Calculated properties

[r2SCAN] Cd4OS3 (Pmn21), (110) surface: ionisation energy = 6.54 eV
[r2SCAN+rVV10] As1 In3 Se6(001) slab (P1̄): ionisation energy = 5.82 eV
[r2SCAN+rVV10] In2 Li1 P1 Se2(001) slab (I4̄m2): ionisation energy = 4.82 eV
[r2SCAN] Mn1 Nb1 O6 Ta1(011) slab (P2₁2₁2): ionisation energy = 5.27 eV
[r2SCAN] Mo1 N3 Y1(010) slab (C2/c): ionisation energy = 5.84 eV
[r2SCAN] M'-type terbium orthotantalate(010) slab (remark: 4f levels left out): ionisation energy = 7.82 eV
[r2SCAN] Rb2SeCl4 (P4/mmm), (111) surface: ionisation energy = 5.52 eV
[r2SCAN] As2 Ba1 O7 Zn1(110) slab (P2₁/c): ionisation energy = 6.81 eV
[r2SCAN+rVV10] calcium gallium sulfide (CaGa₂S₄) (Cccm), (011) surface plane: ionisation energy = 6.79 eV
[r2SCAN] thallium antimony ditelluride (TlSbTe₂) (R3̄m), (101̄4) surface plane: ionisation energy = 4.60 eV
[r2SCAN+rVV10] C2 K2 Pt1(101̄0) slab (P3̄m1): ionisation energy = 1.99 eV
[r2SCAN+rVV10] BaDyCuTe3 (Cmcm), (130) surface (remark: 4f levels left out): ionisation energy = 4.25 eV
[r2SCAN] MgGaAlSe4 (I-4), (100) surface: ionisation energy = 6.15 eV
[r2SCAN] wurtz-stannite Cu₂MgSiS₄(010) slab: ionisation energy = 5.29 eV
[r2SCAN] Ca1 O2 V1(101̄4) slab (R3̄m): ionisation energy = 1.52 eV
[r2SCAN] As1 La1 O3(111) slab (P2₁/m): ionisation energy = 5.60 eV
[r2SCAN] magnesium gallium oxide (MgGa₂O₄) (P2₁/c), (100) surface plane: ionisation energy = 5.97 eV
[r2SCAN] sulvanite-type Cu3VTe4 (P-43m), (100) surface: ionisation energy = 4.40 eV
[r2SCAN] Al2GeTe (I-42d), (110) surface: ionisation energy = 5.04 eV
[r2SCAN] K3Nd(PO4)2 (P21/m), (100) surface (remark: 4f levels left out): ionisation energy = 4.41 eV
[r2SCAN+rVV10] Br3 Cd1 In1(001) slab (Pnma): ionisation energy = 5.78 eV
[r2SCAN] wulfenite (lead molybdenum oxide), (101) surface plane: ionisation energy = 6.19 eV
[r2SCAN+rVV10] h-boron nitride(0001) slab (P6₃/mmc): ionisation energy = 6.09 eV
[r2SCAN] Ca4Al6O13 (I-43m), (110) surface: ionisation energy = 4.81 eV